{"formula": "Mg3TiRh4(11-20)", "sg": "R-3m", "case": "8.7-Å-thick slab", "xc": "DFT (r2SCAN)", "surface energy [J/m^2]": 1.84}